Computed values

We ran r2SCAN on PuPt5 in P6/mmm, no. 191 and found that its magnetic moment is 0.0 μ_B/atom.
We ran r2SCAN on Cu3GaO6 in Cmmm, no. 65 and found that its magnetic moment is 0.0 μ_B/atom.
When AgIr2O6 in P-31m, no. 162 is calculated with r2SCAN, the magnetic moment is 0.0 μ_B/atom.
We ran r2SCAN on pyrochlore Y2Ti2O7 in Fd-3m and found that its magnetic moment is 0.0 μ_B/atom.
We ran r2SCAN+rVV10 on K4ZrS4 in P4_2/nmc, no. 137 and found that its magnetic moment is 0.0 μ_B/atom.
We ran r2SCAN on Ba5PbBi2 in Cmcm, no. 63 and found that its magnetic moment is 0.0 μ_B/atom.
We ran r2SCAN on Sr16ErSc15O40 in Cm, no. 8 (remark: 4f moments left out) and found that its magnetic moment is 0.0 μ_B/atom.
When TiFeSb in F-43m, no. 216 is calculated with r2SCAN, the magnetic moment is 0.3 μ_B/atom.
When Be35TcO36 in Cm, no. 8 is calculated with r2SCAN, the magnetic moment is 0.0 μ_B/atom.
When Zr2ReIn in Fm-3m, no. 225 is calculated with r2SCAN, the magnetic moment is 0.0 μ_B/atom.
When YRhSn in P-62m is calculated with r2SCAN, the magnetic moment is 0.0 μ_B/atom.
We ran PBEsol on Ca2Pd3Al in R-3m and found that its magnetic moment is 0.0 μ_B/atom.
When V4C in I4_1/amd, no. 141 is calculated with r2SCAN, the magnetic moment is 0.0 μ_B/atom.
We ran r2SCAN on CaB5O7F3 in Cmc2_1, no. 36 and found that its magnetic moment is 0.0 μ_B/atom.
We ran r2SCAN on La4Cu3Si in Pm, no. 6 and found that its magnetic moment is 0.0 μ_B/atom.
When NbPt2 in Immm is calculated with r2SCAN, the magnetic moment is 0.0 μ_B/atom.
When RbY(SeO4)2 in I-4, no. 82 is calculated with r2SCAN, the magnetic moment is 0.0 μ_B/atom.
When Cu3Mo2O10 in P2_1/c, no. 14 is calculated with r2SCAN (remark: the magnetic order is undecided), the magnetic moment is 0.1 μ_B/atom.
When (SF3)(BF4) in Pnma, no. 62 is calculated with r2SCAN+rVV10, the magnetic moment is 0.0 μ_B/atom.
We ran r2SCAN on PaZrCo in P4/mbm and found that its magnetic moment is 0.0 μ_B/atom.
We ran PBEsol on ZnHf4N3 in P6_3/mmc, no. 194 and found that its magnetic moment is 0.0 μ_B/atom.
We ran r2SCAN on YRhGe2 in Immm and found that its magnetic moment is 0.0 μ_B/atom.
When LiLaAl in Imma, no. 74 is calculated with r2SCAN (remark: the magnetic order is undecided), the magnetic moment is 0.1 μ_B/atom.
When ScZn2Ge2 in Cmcm is calculated with r2SCAN, the magnetic moment is 0.0 μ_B/atom.
We ran r2SCAN+rVV10 on half-Heusler ScPtBi and found that its magnetic moment is 0.0 μ_B/atom.
When Sc2CuSi in P21/m is calculated with r2SCAN, the magnetic moment is 0.0 μ_B/atom.
When CuScS2 in P3m1, no. 156 is calculated with r2SCAN+rVV10, the magnetic moment is 0.0 μ_B/atom.
We ran r2SCAN+rVV10 on Li4MgAl in P3m1, no. 156 and found that its magnetic moment is 0.0 μ_B/atom.
We ran r2SCAN on CaYMg6 in Amm2, no. 38 and found that its magnetic moment is 0.0 μ_B/atom.
When perovskite CaZrS3 in Pnma, no. 62 is calculated with r2SCANh, the magnetic moment is 0.0 μ_B/atom.
When Pb6O(BO3)3Br in Pbcm, no. 57 is calculated with r2SCAN+rVV10, the magnetic moment is 0.0 μ_B/atom.
When CaZr4O9 in C2/m, no. 12 is calculated with r2SCAN, the magnetic moment is 0.0 μ_B/atom.